Calculated properties

CaF2(111), reaction CaBr* + F* + HBr(g) → CaBr2* + HF(g) at a top Ca atom (originally bonded to 7 F), 1.52 nm² cell by r2SCAN+rVV10 (remark: not checked against measurements; a state may be metastable) => ligand uptake energy (negative = exothermic) -0.13 eV
amorphous Ga2O3, O atom (neighbours Ga at 1.85 Å (which has 4 O), Ga at 1.88 Å (4 O), Ga at 1.88 Å (2 O); 2.6 Å from the defect) at an O vacancy holding one H (charge 0; as H on metal; the missing O was bonded to 3 Ga; nearest metals Ga at 1.9 Å, Ga at 2.2 Å, Ga at 2.3 Å, Ga at 3.0 Å and Ga at 3.5 Å) by DFT (r2SCAN) (remark: not checked against measurements; a learned potential made the glass; this form is never the stable one in HSE06) => contact hyperfine parameter for O-17 -81.0 MHz, ¹⁷O hyperfine principal value (smallest in magnitude) -71.0 MHz, ¹⁷O hyperfine tensor eigenvalue of second-largest magnitude -72.0 MHz, ¹⁷O hyperfine tensor eigenvalue of greatest magnitude -101 MHz